Simulation summary

We ran DFT (LDA) on layered hexagonal (held flat) Al0.75Sc0.25N with Mg on 4.17% of the cation sites and Hf on 4.17% of the cation sites (stress-free, one quasi-random Al32Sc12Hf2Mg2N48 cell) (remark: not checked against measurements) and found that its energy above the wurtzite phase is 38.2 meV per formula unit.